Compound; Space group; System; Functional; Remark; Result
B2PAs; Pmc21; +1.2% biaxial strain in the (001) plane; r2SCAN-L; -; "energy relative to the unstrained cell 4.433 meV/atom; mean in-plane stress, positive in tension 4.782 GPa"
C49 HfSi₂; -; +0.5% equibiaxial strain in (010); PET-OMat-S (machine-learned potential); -; "energy relative to the unstrained cell 0.615 meV/atom; mean in-plane stress, positive in tension 1.230 GPa"
V₂MoO₈; Cmm2; under uniaxial strain of -1% in the [100] direction; MACE-MPA-0 (machine-learned potential); -; "energy relative to the unstrained cell 0.791 meV/atom; uniaxial stress, positive in tension -1.769 GPa"
ordered In₀.₂Ga₀.₈Sb; R3m; +1.2% equibiaxial strain in (0001); GGA-PBEsol; -; "energy relative to the unstrained cell 2.646 meV/atom; mean in-plane stress, positive in tension 1.137 GPa"
TiSiC2; P3m1; -3% uniaxial strain along [0001]; r²SCAN; -; "energy relative to the unstrained cell 5.212 meV/atom; uniaxial stress, positive in tension -4.485 GPa"
ordered GaTe₀.₅Se₀.₅; R3m; -1.5% equibiaxial strain in (0001); LDA; -; "energy relative to the unstrained cell 3.960 meV/atom; mean in-plane stress, positive in tension -1.602 GPa"
Ge₃N₄; P31c; +2.4% strain along [112̄0], no Poisson relaxation; r²SCAN; doubtful: two programs disagree under PBEsol; energy relative to the unstrained cell 7.039 meV/atom
Zn7Se4S2Te; Cm; +3.6% shear strain between [001] and [010]; GGA-PBEsol; -; "energy relative to the unstrained cell 3.602 meV/atom; shear stress 1.449 GPa"
B20 RuGe; P213; +1% uniaxial strain along [110], other dimensions held; r²SCAN; -; "energy relative to the unstrained cell 1.442 meV/atom; uniaxial stress, positive in tension 3.173 GPa"
KNO₃-III; -; -0.5% equibiaxial strain in (101̄0); r²SCAN; -; "energy relative to the unstrained cell 0.241 meV/atom; mean in-plane stress, positive in tension -0.153 GPa"
In5GaP5As; P3m1; +2% biaxial strain in the (11-20) plane, other dimensions held; GGA-PBEsol; -; "energy relative to the unstrained cell 9.172 meV/atom; mean in-plane stress, positive in tension 2.783 GPa"
orthorhombic NiGe; Pnma; -3% biaxial strain in the (001) plane; MACE-MPA-0 (machine-learned potential); -; "energy relative to the unstrained cell 14.53 meV/atom; mean in-plane stress, positive in tension -5.690 GPa"